Q: What does r2SCAN+U give for the (100) surface of CuVO2 (C2/m) (on: cation)?
A: The E_ads(CO) on a metal or metalloid ion is -0.69 eV, the E_ads(H₂O) on a metal or metalloid ion is -0.79 eV and the relative energy of adsorption ΔEad(CO) − ΔEad(H₂O) at a surface metal or metalloid ion is 0.09 eV.

Task: estimate the DFT (r2SCAN) result for the (101) surface of PtSO4 (P42/m) (on: cation).
Answer: E_ads(CO) on a metal or metalloid ion -3.16 eV, E_ads(H₂O) on a metal or metalloid ion -2.06 eV and relative energy of adsorption ΔEad(CO) − ΔEad(H₂O) at a surface metal or metalloid ion -1.10 eV

Q: What does r2SCAN+U with 5 eV on Ni and 5 eV on Co give for the (101̄4) surface of CoNiO₂ (No. 166) (on: cation, u: Ni 5 Co 5)?
A: The E_ads(CO) on a metal or metalloid ion is -0.36 eV, the E_ads(H₂O) on a metal or metalloid ion is -0.60 eV and the relative energy of adsorption ΔEad(CO) − ΔEad(H₂O) at a surface metal or metalloid ion is 0.24 eV.

Q: What does r2SCAN+U give for the (132) surface of TiV19O20 (P-1) (on: cation)?
A: The E_ads(CO) on a metal or metalloid ion is -1.58 eV, the E_ads(H₂O) on a metal or metalloid ion is -0.96 eV and the relative energy of adsorption ΔEad(CO) − ΔEad(H₂O) at a surface metal or metalloid ion is -0.62 eV.

Task: estimate the DFT (r2SCAN) result for the (121) surface of RhInO₃ (No. 62) (on: cation).
Answer: E_ads(CO) on a metal or metalloid ion -2.15 eV

Q: What does DFT (r2SCAN) give for the (132) surface of Li5Ni2Co3O10 (P-1) (on: cation)?
A: The E_ads(CO) on a metal or metalloid ion is -1.17 eV, the E_ads(H₂O) on a metal or metalloid ion is -0.79 eV and the relative energy of adsorption ΔEad(CO) − ΔEad(H₂O) at a surface metal or metalloid ion is -0.38 eV.

Q: What does r2SCAN+U give for the (123̄) surface of Ti₅Ca₂O₉ (No. 2)?
A: The E_ads(CO) on a metal or metalloid ion is -2.64 eV.

Task: estimate the r2SCAN+U result for the (101̄4) surface of VCaO₂ (No. 166) (on: cation).
Answer: E_ads(CO) on a metal or metalloid ion -1.17 eV